Calculated properties

Within r²SCAN+rVV10 with HSE06 band edges, cubic LaS (100) on top of cubic Tm2O3 (110) (remark: this method failed a lab check: a barrier's change between two metals on one substrate; 4f levels left out) is found to have an electron Schottky barrier of 1.02 eV and a hole Schottky barrier of 4.63 eV.